Calculated properties

| crystal | theory | remark | result | measured |
|---|---|---|---|---|
| SiC(100) [F-43m]/orthorhombic OsP2(101) interface | r²SCAN+rVV10 with HSE06 band edges | - | valence offset (film less substrate) -0.67 eV; conduction offset (film less substrate) 0.18 eV | - |
| R3m GeTe(11-20) on I-42d ZnGeP2(110) | r²SCAN+rVV10 with HSE06 band edges | this method missed its lab check | valence offset (film less substrate) 0.75 eV | - |
| cubic CaS(100)/cubic C(100) interface | r²SCAN+rVV10 with HSE06 band edges | - | valence offset (film less substrate) -1.08 eV; conduction offset (film less substrate) -2.99 eV | - |
| chalcopyrite CuAlTe2(001)/cubic InAs(100) interface, lattice match 2 | r²SCAN+rVV10 with dielectric-dependent hybrid r²SCAN band edges | not checked against measurements | valence offset (film less substrate) 0.28 eV | - |
| cubic CdTe(100)/cubic PbTe(100) interface | r²SCAN+rVV10 with HSE06 band edges | this method missed its lab check | valence offset (film less substrate) -0.10 eV; conduction offset (film less substrate) 0.99 eV | the interface of PbTe with CdTe: valence band offset = 0.135 eV (in size, (111) face, PbTe on CdTe(111)B, photoemission), conduction band offset = 1.145 eV (in size, (111) face, PbTe on CdTe(111)B, photoemission) |
| cubic C(100)/orthorhombic Sr3Sn2O7(100) interface | r²SCAN+rVV10 with HSE06 band edges | - | valence offset (film less substrate) 1.78 eV; conduction offset (film less substrate) 2.96 eV | - |
| P-3m1 La2O3(0001) on R-3 BiI3(0001) | r²SCAN+rVV10 with HSE06 band edges | this method missed its lab check | valence offset (film less substrate) -0.12 eV; conduction offset (film less substrate) 3.36 eV | - |
| hexagonal MoS2(0001)/rhombohedral Sb2TeSe2(0001) interface | r²SCAN+rVV10 with HSE06 band edges | this method missed its lab check | valence offset (film less substrate) -0.38 eV; conduction offset (film less substrate) 0.73 eV | - |
| pyrite-type PtAs2(110)/spinel Mg2GeO4(110) interface | r²SCAN+rVV10 with HSE06 band edges | - | valence offset (film less substrate) 3.06 eV; conduction offset (film less substrate) -1.55 eV | - |
| CdSb-type ZnAs(100)/c-BN(110) interface | r²SCAN+rVV10 with HSE06 band edges | - | valence offset (film less substrate) 2.36 eV; conduction offset (film less substrate) -2.52 eV | - |
| I41/amd SrCu2O2(100) on Pbca HfO2(010) | r²SCAN+rVV10 with HSE06 band edges | - | valence offset (film less substrate) 1.55 eV; conduction offset (film less substrate) -1.35 eV | - |
| SiC(111)B [F-43m]/zircon-type GdVO4(110) interface | r²SCAN+rVV10 with HSE06 band edges | 4f levels left out | valence offset (film less substrate) 3.03 eV; conduction offset (film less substrate) 0.80 eV | - |